Simulation summary

formula, system, functional, remark, result
gas-phase dissociation TiCp(NH2)2 → Ti(NH2)2 + Cp, -, r2SCAN-D4//ωB97X-D3(BJ), not checked against measurements, bond dissociation energy (BDE) at 0 K 4.10 eV
"dried amorphous SiO2 surface with strained, exposed Si and a free OH density of 1.4 nm⁻²", "Al atom (in AlCl2; bonded to 2 Cl, and to 2 O of the surface) of reacted AlCl3 (split into AlCl2 (on O) and Cl (on Si)), coverage 0.69 per nm²", HSE06 ΔSCF on r2SCAN+rVV10 geometries, "not checked against measurements; one small patch, and a learned potential made the glass; the surface is metastable, as it has a lower form; other products may be lower", aluminum 2p3/2 core-electron binding energy shift (ΔCEBE) from Al bonded to 3 Cl in gaseous AlCl3 -1.83 eV